1. organosilicate glass (SiCOH) with CH2 as a quarter of its bridges (modelled as Si32C16O48H32), one CO2 molecule, at one cell's bottleneck, in a ring of 8 Si, 2 C and 6 O atoms, centred 2.06 Å from the nearest atom of the undisturbed glass, closest contact C to H 2.25 Å: rev-vdW-DF2 on r2SCAN+rVV10 geometries (remark: not checked against measurements; the glass is a bond-switching model) percolation barrier for permeation through the glass, measured from the free gas 0.69 eV, energy barrier for diffusion along the easiest path through the glass (highest point minus lowest-energy site) 1.12 eV
2. fluorosilicate glass (SiOF) with 7% F (modelled as Si36F8O68), one HCl molecule, at one cell's bottleneck, centred 2.53 Å from the nearest atom of the undisturbed glass, closest contact H to F 1.75 Å: PBE0-D3(BJ) on r2SCAN+rVV10 geometries (remark: not checked against measurements; the glass is a bond-switching model) percolation barrier for permeation through the glass, measured from the free gas 0.26 eV, energy barrier for diffusion along the easiest path through the glass (highest point minus lowest-energy site) 0.61 eV
3. porous organosilicate glass (SiCOH) with a CH3:Si ratio of 2:3 (Si27C18O45H54 model), one He atom, at the migration bottleneck of one glass model, centred 2.95 Å from the nearest atom before gas insertion, tightest contact 2.96 Å from guest He to host H: r2SCAN on r2SCAN+rVV10 geometries (remark: not checked against measurements; the glass is a bond-switching model) percolation barrier for permeation through the glass, measured from the free gas 0.00 eV, energy barrier for diffusion along the easiest path through the glass (highest point minus lowest-energy site) 0.00 eV
4. amorphous C96H54 (a-C:H, [H] = 36 at.%), one N2 molecule, at the migration bottleneck of one glass model, centred 1.81 Å from the nearest atom before gas insertion, tightest contact 1.89 Å from guest N to host H: r2SCAN on r2SCAN+rVV10 geometries (remark: not checked against measurements; the glass is a bond-switching model; for the intact gas, which may also react with the glass) percolation barrier for permeation through the glass, measured from the free gas 1.48 eV, energy barrier for diffusion along the easiest path through the glass (highest point minus lowest-energy site) 1.53 eV
5. amorphous Si36N22C28H54 (SiCN:H, [H] = 39 at.%), one HCl molecule, bottleneck site of one cell, centred 2.03 Å from the nearest atom of the original gas-free glass, encircled by 9 Si, 6 C and 3 N ring atoms, nearest contact hydrogen to carbon at 1.95 Å: PBE0-D3(BJ) on r2SCAN+rVV10 geometries (remark: not checked against measurements; the glass is a bond-switching model; for the intact gas, which may also react with the glass; the top is approximate, as no saddle converged) percolation barrier for permeation through the glass, measured from the free gas 0.45 eV, energy barrier for diffusion along the easiest path through the glass (highest point minus lowest-energy site) 0.84 eV
6. densified SiO2 glass, one CO2 molecule, permeation bottleneck of one glass cell, within a ring comprising 10 silicon and 10 oxygen atoms, nearest atom of the undisturbed matrix 1.97 Å from the centre, shortest contact 2.47 Å, O to O: rev-vdW-DF2 on r2SCAN+rVV10 geometries (remark: not checked against measurements; the glass is a bond-switching model) percolation barrier for permeation through the glass, measured from the free gas 2.13 eV, energy barrier for diffusion along the easiest path through the glass (highest point minus lowest-energy site) 2.24 eV
7. hydrogenated amorphous Si network (H12Si108) in which 10% of the atoms are H, one CO molecule, one simulation cell's bottleneck, ring of 11 Si atoms, centered 1.27 Å from the closest atom of the pristine glass, closest contact C···H = 2.22 Å: PBE0-D3(BJ) on r2SCAN+rVV10 geometries (remark: not checked against measurements; a learned potential made the glass; for the intact gas, which may also react with the glass; the gas is partly an ion, which semilocal DFT favours) percolation barrier for permeation through the glass, measured from the free gas 2.14 eV, energy barrier for diffusion along the easiest path through the glass (highest point minus lowest-energy site) 1.99 eV
8. borophosphosilicate glass with three B and two P to 14 Si (modelled as Si28B6P4O75), one HF molecule, at one cell's bottleneck, in a ring of 9 Si, 2 B, 2 P and 13 O atoms, centred 2.33 Å from the nearest atom of the undisturbed glass, closest contact H to O 1.65 Å: PBE0-D3(BJ) on r2SCAN+rVV10 geometries (remark: not checked against measurements; the glass is a bond-switching model; for the intact gas, which may also react with the glass) percolation barrier for permeation through the glass, measured from the free gas -0.08 eV, energy barrier for diffusion along the easiest path through the glass (highest point minus lowest-energy site) 0.70 eV
9. glassy Al2SiO5, one N2 molecule, bottleneck of one cell, ring = 4 Al + 2 Si + 6 O, d(bottleneck center–nearest atom) = 1.95 Å in the unperturbed host, guest–host d_min = 2.46 Å for N···O: PBE0-D3(BJ) on r2SCAN+rVV10 geometries (remark: not checked against measurements; a learned potential made the glass; bonds of the glass change) percolation barrier for permeation through the glass, measured from the free gas 2.19 eV, energy barrier for diffusion along the easiest path through the glass (highest point minus lowest-energy site) 2.00 eV
10. amorphous Si36O75H6 cell representing SiO2 with one OH per six silicon atoms, one He atom, diffusion bottleneck in one simulation cell, ring of 7 Si + 7 O, center 1.98 Å from the nearest unperturbed host atom, closest contact d(He–H) = 2.07 Å: r2SCAN on r2SCAN+rVV10 geometries (remark: not checked against measurements; the glass is a bond-switching model) percolation barrier for permeation through the glass, measured from the free gas 0.33 eV, energy barrier for diffusion along the easiest path through the glass (highest point minus lowest-energy site) 0.34 eV
11. SiOCN (amorphous, 11 at% H, model formula Si40O40N18C10H14), one CO2 molecule, at one cell's bottleneck, in a ring of 8 Si, 1 C, 1 N and 6 O atoms, centred 1.93 Å from the nearest atom of the undisturbed glass, closest contact O to O 2.40 Å: rev-vdW-DF2 on r2SCAN+rVV10 geometries (remark: not checked against measurements; the glass is a bond-switching model; for the intact gas, which may also react with the glass) percolation barrier for permeation through the glass, measured from the free gas 1.90 eV, energy barrier for diffusion along the easiest path through the glass (highest point minus lowest-energy site) 2.36 eV
12. glassy HfSiO4, one Ne atom, bottleneck of one cell, ring = 4 Hf + 2 Si + 6 O, d(bottleneck center–nearest atom) = 1.99 Å in the unperturbed host, guest–host d_min = 2.41 Å for Ne···O: r2SCAN on r2SCAN+rVV10 geometries (remark: not checked against measurements; a learned potential made the glass) percolation barrier for permeation through the glass, measured from the free gas 0.57 eV, energy barrier for diffusion along the easiest path through the glass (highest point minus lowest-energy site) 0.65 eV
13. amorphous sp²-bonded BN, one Kr atom, at one cell's bottleneck, in a ring of 7 B and 7 N atoms, centred 1.55 Å from the nearest atom of the undisturbed glass, closest contact Kr to B 2.43 Å: rev-vdW-DF2 on r2SCAN+rVV10 geometries (remark: not checked against measurements; the glass is a bond-switching model; bonds of the glass change) percolation barrier for permeation through the glass, measured from the free gas 4.34 eV, energy barrier for diffusion along the easiest path through the glass (highest point minus lowest-energy site) 4.60 eV
14. amorphous Si46N32C26H28 (SiCN:H, [H] = 21 at.%), one CH4 molecule, one cell's permeation bottleneck, inside a 11 Si/5 C/6 N ring, center 1.82 Å from the nearest original glass atom position, tightest contact 1.73 Å from H to H: rev-vdW-DF2 on r2SCAN+rVV10 geometries (remark: not checked against measurements; the glass is a bond-switching model; for the intact gas, which may also react with the glass) percolation barrier for permeation through the glass, measured from the free gas 1.10 eV
15. organosilicate glass (SiCOH) with one methyl group to three Si (modelled as Si30C10O55H30), one H2 molecule, at one cell's bottleneck, centred 2.27 Å from the nearest atom of the undisturbed glass, closest contact H to H 2.19 Å: r2SCAN+rVV10 (remark: not checked against measurements; the glass is a bond-switching model; the gas only turns or shifts at the saddle; the top is approximate, as no saddle converged) percolation barrier for permeation through the glass, measured from the free gas 0.08 eV, energy barrier for diffusion along the easiest path through the glass (highest point minus lowest-energy site) 0.20 eV, ZPE correction to the permeation barrier 0.09 eV
16. glassy Nb2O5, one Ne atom, diffusion bottleneck of a single cell, in an Nb7O7 ring, centered 1.89 Å from the closest atom of the guest-free glass, closest contact d(Ne–O) = 2.26 Å: PBE0-D3(BJ) on r2SCAN+rVV10 geometries (remark: not checked against measurements; a learned potential made the glass) percolation barrier for permeation through the glass, measured from the free gas 1.31 eV, energy barrier for diffusion along the easiest path through the glass (highest point minus lowest-energy site) 1.35 eV
17. amorphous Al2O3, one N2 molecule: PBE0-D3(BJ) on r2SCAN+rVV10 geometries (remark: not checked against measurements; a learned potential made the glass; for the intact gas, which may also react with the glass; in some cells a lower path may be missing, or the gas is partly an ion, which semilocal DFT favours, or one of the path's saddles is unconfirmed, so the barrier may be too low, or the gas only turns or shifts at the saddle) median permeation activation energy E_P (5 cells, maximum along the most favorable pathway through the glass, measured from the free gas) 5.23 eV, activation energy for diffusion, from the most stable site to the top of the easiest path through the glass (median of 5 cells) 4.37 eV
18. glassy Si2N2O, one Ne atom, bottleneck of one cell, ring = 7 Si + 6 N + 1 O, d(bottleneck center–nearest atom) = 1.86 Å in the unperturbed host, guest–host d_min = 2.14 Å for Ne···O: PBE0-D3(BJ) on r2SCAN+rVV10 geometries (remark: not checked against measurements; a learned potential made the glass) percolation barrier for permeation through the glass, measured from the free gas 1.86 eV, energy barrier for diffusion along the easiest path through the glass (highest point minus lowest-energy site) 1.66 eV
19. amorphous GeS2, one He atom: r2SCAN+rVV10 (remark: not checked against measurements; a learned potential made the glass; in some cells a lower path may be missing) median permeation activation energy E_P (5 cells, maximum along the most favorable pathway through the glass, measured from the free gas) 0.26 eV, permeation activation energy E_P including zero-point energy (highest point of the easiest path across the glass, gas-phase reference, 5-cell median) 0.29 eV, activation energy for diffusion, from the most stable site to the top of the easiest path through the glass (median of 5 cells) 0.29 eV, diffusion barrier including zero-point energy, from the lowest-energy site to the top of the easiest path through the glass (median over 5 cells) 0.30 eV
20. phosphosilicate glass with one P to eight Si (modelled as Si32P4O74), one Kr atom, at one cell's bottleneck, centred 2.84 Å from the nearest atom of the undisturbed glass, closest contact Kr to O 3.00 Å: rev-vdW-DF2 on r2SCAN+rVV10 geometries (remark: not checked against measurements; the glass is a bond-switching model; bonds of the glass change; the gas only turns or shifts at the saddle; counted from a lower form of the glass) percolation barrier for permeation through the glass, measured from the free gas 1.40 eV, energy barrier for diffusion along the easiest path through the glass (highest point minus lowest-energy site) 1.59 eV
21. glassy TiO2, one He atom, diffusion bottleneck of a single cell, in an Ti4O4 ring, centered 1.87 Å from the closest atom of the guest-free glass, closest contact d(He–O) = 2.00 Å: r2SCAN+rVV10 (remark: not checked against measurements; a learned potential made the glass) percolation barrier for permeation through the glass, measured from the free gas 1.28 eV, energy barrier for diffusion along the easiest path through the glass (highest point minus lowest-energy site) 1.13 eV, ZPE correction to the permeation barrier 0.09 eV
22. amorphous Si4O5N2, one NO molecule: r2SCAN on r2SCAN+rVV10 geometries (remark: not checked against measurements; a learned potential made the glass; the search can miss sites where the gas takes an electron or reacts) median permeation activation energy E_P (5 cells, maximum along the most favorable pathway through the glass, measured from the free gas) 1.54 eV
23. amorphous AlN, one H2 molecule, at one cell's bottleneck, in a ring of 3 Al and 3 N atoms, centred 1.78 Å from the nearest atom of the undisturbed glass, closest contact H to Al 1.76 Å: PBE0-D3(BJ) on r2SCAN+rVV10 geometries (remark: not checked against measurements; a learned potential made the glass; for the intact gas, which may also react with the glass) percolation barrier for permeation through the glass, measured from the free gas 3.67 eV, energy barrier for diffusion along the easiest path through the glass (highest point minus lowest-energy site) 3.67 eV
24. amorphous silicon oxycarbide with 9% C and no H (modelled as Si42C10O64), one Ar atom, at one cell's bottleneck, in a ring of 6 Si, 1 C and 5 O atoms, centred 1.79 Å from the nearest atom of the undisturbed glass, closest contact Ar to O 2.44 Å: PBE0-D3(BJ) on r2SCAN+rVV10 geometries (remark: not checked against measurements; the glass is a bond-switching model) percolation barrier for permeation through the glass, measured from the free gas 3.09 eV, energy barrier for diffusion along the easiest path through the glass (highest point minus lowest-energy site) 3.36 eV
25. SiBCN (amorphous, 8 at% H, model formula Si28B24N54C8H10), one Ne atom: rev-vdW-DF2 on r2SCAN+rVV10 geometries (remark: not checked against measurements; the glass is a bond-switching model; in some cells the top is approximate, as no saddle converged) median permeation activation energy E_P (5 cells, maximum along the most favorable pathway through the glass, measured from the free gas) 0.54 eV, activation energy for diffusion, from the most stable site to the top of the easiest path through the glass (median of 5 cells) 0.66 eV
26. amorphous InGaZnO4, one H2 molecule, at one cell's bottleneck, centred 1.51 Å from the nearest atom of the undisturbed glass, closest contact H to O 1.86 Å: r2SCAN on r2SCAN+rVV10 geometries (remark: not checked against measurements; a learned potential made the glass; bonds of the glass change; for the intact gas, which may also react with the glass; the gas reacts beyond the saddle) percolation barrier for permeation through the glass, measured from the free gas 1.86 eV, energy barrier for diffusion along the easiest path through the glass (highest point minus lowest-energy site) 1.72 eV
27. a-SiOₓ (x = 1.75, Si40O70 model), one H2 molecule, diffusion bottleneck of a single cell, in an Si10O9 ring, centered 2.15 Å from the closest atom of the guest-free glass, closest contact d(H–O) = 2.30 Å: r2SCAN on r2SCAN+rVV10 geometries (remark: not checked against measurements; the glass is a bond-switching model) percolation barrier for permeation through the glass, measured from the free gas 0.47 eV, energy barrier for diffusion along the easiest path through the glass (highest point minus lowest-energy site) 0.52 eV
28. glassy ZrO2, one N2 molecule, diffusion bottleneck of a single cell, in an Zr5O5 ring, centered 1.2 Å from the closest atom of the guest-free glass, closest contact d(N–O) = 2.25 Å: r2SCAN on r2SCAN+rVV10 geometries (remark: not checked against measurements; a learned potential made the glass; bonds of the glass change; for the intact gas, which may also react with the glass; a lower path may be missing) percolation barrier for permeation through the glass, measured from the free gas 5.04 eV, energy barrier for diffusion along the easiest path through the glass (highest point minus lowest-energy site) 3.58 eV
29. glassy Al3O3N, one He atom, bottleneck of one cell, ring = 4 Al + 1 N + 3 O, d(bottleneck center–nearest atom) = 0.97 Å in the unperturbed host, guest–host d_min = 1.87 Å for He···O: r2SCAN+rVV10 (remark: not checked against measurements; a learned potential made the glass; bonds of the glass change) percolation barrier for permeation through the glass, measured from the free gas 2.20 eV, energy barrier for diffusion along the easiest path through the glass (highest point minus lowest-energy site) 1.86 eV, ZPE correction to the permeation barrier 0.08 eV